Calculated properties

rev-vdW-DF2 on r2SCAN+rVV10 geometries predicts that the reaction Si-O + HBr → Si-Br + H-O of one molecule with one Si-O bond in Si32P4O74 supercell representing PSG with Si/P = 8 (minimum encountered when sampling such bonds) (remark: the same calculation in r2SCAN+rVV10 missed its lab check on reaction energies; the glass is a bond-switching model) has a reaction energy (from the free gas and the empty glass, negative if favourable) of -0.09 eV.
RPBE//rev-vdW-DF2 gives BO_ads → B_ads + O_ads on the (111) surface of molybdenum (remark: not checked against measurements) a reaction energy (each species adsorbed separately) of 0.42 eV.
RPBE//rev-vdW-DF2 gives the reaction Al(hfac)Cl2* → AlCl2* + hfac* on Al-terminated θ-CuAl2(001) (hfac: hexafluoroacetylacetonate) (remark: this method puts whole depositions too far uphill; the surface itself rearranges) a reaction energy (each species adsorbed separately) of -0.18 eV.
rev-vdW-DF2 predicts that the step c-[CH2CH2CH2CHCHCH](ad) → chd(ad) + H(ad) on the (0001) facet of Ru (chd: 1,3-cyclohexadiene) (remark: not checked against measurements) has a reaction energy (each species adsorbed separately) of -0.26 eV.
RPBE//rev-vdW-DF2 predicts that the reaction HCO* → CO* + H* on Si-terminated PtSi(011) (axes b < a < c) (remark: not checked against measurements) has a reaction energy (each species adsorbed separately) of -0.25 eV.
optB88-vdW//rev-vdW-DF2 gives the dissociation of adsorbed PO into adsorbed O and P on Ni/Si-terminated NiSi(111) (remark: not checked against measurements) a reaction energy (each species adsorbed separately) of -0.74 eV.
optB88-vdW//rev-vdW-DF2 predicts that the reaction ZrCpCl2* → ZrCpCl* + Cl* on Si-terminated ZrSi2(021) (axes c < a < b) (remark: this method puts whole depositions too far uphill) has a reaction energy (each species adsorbed separately) of 0.16 eV.
r2SCAN+rVV10//rev-vdW-DF2 gives the reaction (Cp)* → cyclo[CCHCHCHCH]* + H* on Si-terminated CoSi2(111) precovered with 2.0 Co(Cp) per nm² (lateral cell area: 1.49 nm²) (remark: not checked against measurements) a reaction energy (each species adsorbed separately) of -0.46 eV.
optB88-vdW//rev-vdW-DF2 predicts that the conversion of adsorbed TiI4 and adsorbed AlI2 into adsorbed AlI3 and adsorbed TiI3 on Al-terminated Al3Ti(110) (remark: this method puts whole depositions too far uphill) has a reaction energy (each species adsorbed separately) of -0.04 eV.
RPBE//r2SCAN+rVV10 predicts that the reaction BuSH → C4H9S* + H* (by C-H scission; BuSH = butanethiol) on bare C54-TiSi2(001) (1.57 nm² cell) (remark: not checked against measurements; other bonds change too; the slab has a lower form) has a reaction energy (from the separated reactants to the adsorbed products) of 0.75 eV.
RPBE//r2SCAN+rVV10 predicts that the reaction BuCN → C5H8N* + H* (by C-H scission, with the H going to the surface's N; BuCN = pentanenitrile) on bare TiN(100) (1.16 nm² cell) (remark: not checked against measurements) has a reaction energy (from the separated reactants to the adsorbed products) of 0.84 eV.
rev-vdW-DF2 gives the reaction H2* + I* → HI* + H* on Al-terminated γ-TiAl(110) (remark: not checked against measurements) a reaction energy (each species adsorbed separately) of 0.65 eV.